Compound; Theory; Remark; Shortest distance to an Pt atom at the most stable adsorption site [Å]; Adsorption height at the most stable site, measured from the clean surface's topmost atom [Å]; Bader charge at the most stable site [e]; Magnitude of the adatom's Hirshfeld magnetic moment (spin only) at the lowest-energy site [Bohr magnetons]; hcp-site energy referenced to the fcc site [eV]
Na monomer on Pt(111); r2SCAN+rVV10; the program warned about an electronic state; 2.92; 2.44; 0.88; 0.00; -0.007